Simulation summary

1. low-density amorphous InGaZnO4 (5.24 g/cm³), O atom (bonded to 1 In, 1 Ga and 1 Zn; 3.24 Å from the defect) at interstitial H (charge +1; as a hydroxyl; nearest metals Ga at 2.4 Å, Ga at 2.5 Å, Zn at 2.9 Å, Zn at 3.1 Å and Ga at 3.2 Å): LAK on r²SCAN geometries (remark: such values missed their lab check; a learned potential made the glass) ¹⁷O quadrupolar coupling constant C_Q 4.70 MHz